Computed values

rhombohedral Zr₃Sb₂N₂ (space group R3̄m, #166); r²SCAN; net spin moment: 0.00 μ_B/atom
tetragonal Pt₇Rh₉Ta₄ (space group P4/mmm, #123); r²SCAN (remark: the magnetic order is undecided); net spin moment: 0.02 μ_B/atom
SrCoGa6 (space group P4/mmm); r²SCAN; net spin moment: 0.00 μ_B/atom
tetragonal Zr₃Ge₂AsSeS₂ (space group P4/nmm, #129); r²SCAN; net spin moment: 0.00 μ_B/atom
monoclinic CdSrB₂O₅ (space group C2/c, #15); PBE0; net spin moment: 0.00 μ_B/atom
monoclinic Mo₃VCuS₈ (space group P2₁/c, #14); r²SCAN; net spin moment: 0.00 μ_B/atom
trigonal Sb₁₄Te₃ (space group P3̄m1, #164); r2SCAN+D4; net spin moment: 0.00 μ_B/atom
Y4Mg3Si2 (space group P2/m); r²SCAN (remark: the magnetic order is undecided); net spin moment: 0.03 μ_B/atom
orthorhombic NiTaP (space group Pnma, #62); r²SCAN; net spin moment: 0.00 μ_B/atom
orthorhombic Al₅Co₆Y₇ (space group Pmc2₁, #26); r²SCAN; net spin moment: 0.00 μ_B/atom
trigonal Hf₂ScN (space group P3m1, #156); r²SCAN; net spin moment: 0.00 μ_B/atom
trigonal Bi₂ScEr (space group P3̄m1, #164); r2SCAN+rVV10 (remark: 4f moments left out); net spin moment: 0.00 μ_B/atom
rhombohedral V₈Al₆NiMgO₃₂ (space group R3, #146); r2SCAN+rVV10; net spin moment: 0.00 μ_B/atom
rhombohedral Nb₁₀S₁₆F₃ (space group R3m, #160); r2SCAN+rVV10; net spin moment: 0.00 μ_B/atom
triclinic Al₇GaMn₃CaTe₁₆ (space group P1, #1); r²SCAN; net spin moment: 0.00 μ_B/atom
trigonal ThPo₂ (space group P3̄m1, #164); r2SCAN+U+rVV10; net spin moment: 0.00 μ_B/atom
monoclinic Al₁₅InC₄O₁₆ (space group Pm, #6); r²SCAN; net spin moment: 0.00 μ_B/atom
tetragonal Ir₅ScAs (space group P4/mmm, #123); r²SCAN; net spin moment: 0.00 μ_B/atom
tetragonal W₅Nb₄Ta₁₂NaSe₂ (space group P4/mmm, #123); r²SCAN; net spin moment: 0.00 μ_B/atom
Ba16Ag15Sb15PH (space group Amm2); HSEsol; net spin moment: 0.00 μ_B/atom
tetragonal Al₂Pd (space group I4/mmm, #139); r²SCAN; net spin moment: 0.00 μ_B/atom
cubic AlZnPtIr (space group F4̄3m, #216); r²SCAN; net spin moment: 0.00 μ_B/atom
orthorhombic Re₂AuPdN₄ (space group Pmm2, #25); r²SCAN; net spin moment: 0.00 μ_B/atom
tetragonal Sr₂Li₂IF₅ (space group P4/nmm, #129); r²SCAN; net spin moment: 0.00 μ_B/atom
rhombohedral AlFeO₃ (space group R3̄, #148); r2SCAN+U; net spin moment: 0.00 μ_B/atom [observed: AlFeO3 (orthorhombic, Pna21): saturation moment per atom = 0.08 μB (powder, approximate, spontaneous magnetization per Fe)]
orthorhombic AcCaGe₃ (space group Cmcm, #63); r²SCAN; net spin moment: 0.00 μ_B/atom
tetragonal MoAlZn₂Mg₁₂Te₁₆ (space group I4̄2m, #121); r2SCAN+rVV10 (remark: the magnetic order is undecided); net spin moment: 0.16 μ_B/atom
tetragonal PbAl₄₇Si₁₆ (space group I4/mmm, #139); r²SCAN; net spin moment: 0.00 μ_B/atom
LiNbO3-type ZnGeO₃; HSE; net spin moment: 0.00 μ_B/atom
rhombohedral Zn₃IO₆ (space group R3, #146); r²SCAN; net spin moment: 0.00 μ_B/atom
NiTi8O18 (space group C2/m); r²SCAN; net spin moment: 0.00 μ_B/atom
tetragonal Ni₂UP₂ (space group I4/mmm, #139); r²SCAN; net spin moment: 0.00 μ_B/atom